Calculated properties

According to HSE06, antifluorite magnesium germanide has a theoretical direct gap Eg^dir of 1.75 eV. Measurements on Mg2Ge (Fm-3m) find a smallest direct gap of 1.6 eV (fluorite, Γ15 to Γ1 transition, from optical spectra).

At the HSE06 level, Dy2TeSe2 (space group Pnma) (remark: 4f levels left out) shows a theoretical direct gap Eg^dir of 0.88 eV and a theoretical fundamental gap including spin–orbit effects of 0.72 eV.

According to HSE06, PbMg₂O₄ (space group Pbam) has a theoretical direct gap Eg^dir of 2.85 eV.

According to HSE06, Ga₃PSe₃ (space group Pmn2₁) has a theoretical direct gap Eg^dir of 1.66 eV.

At the HSE06 level, Dy₂O₂(CO₃) (space group Cmcm) (remark: 4f levels left out) shows a theoretical direct gap Eg^dir of 6.01 eV and a theoretical fundamental gap including spin–orbit effects of 5.99 eV.

According to HSE06, Cd₂SnSiP₄ (space group I4̄) has a theoretical direct gap Eg^dir of 1.98 eV, a theoretical fundamental gap including spin–orbit effects of 1.97 eV, a volumetric mass density of 4.41 g/cm3 and a formation energy ΔEcp relative to the most competing phases of 4 meV/atom.

At the HSE06 level, double perovskite Sr2AlTaO6 (space group Fm-3m) shows a theoretical direct gap Eg^dir of 5.28 eV, a theoretical fundamental gap including spin–orbit effects of 5.18 eV, a volumetric mass density of 6.76 g/cm3 and a formation energy ΔEcp relative to the most competing phases of -38 meV/atom.

At the HSE06 level, MnPtAsO₆ (space group P3̄1c) shows a theoretical direct gap Eg^dir of 1.61 eV and a theoretical fundamental gap including spin–orbit effects of 1.62 eV.